Calculated properties

Sc3Pd2Zn4 (space group C2/m) | r2SCAN meta-GGA | average volume per atom 17.0 A^3/atom
CsLuW2O8 (space group P2/c) | r2SCAN meta-GGA | elastic modulus c46 1.9 GPa